Computed values

Task: estimate the DFT (r2SCAN) result for trigonal CaCd$_2$Cl$_6$ (P-31m, No. 162).
Answer: static dielectric constant ε$_0$ 8

Q: What does r2SCAN+U, with HSE06's ε∞ give for GeVO4 (Cmmm)?
A: The static dielectric constant ε$_0$ is 44.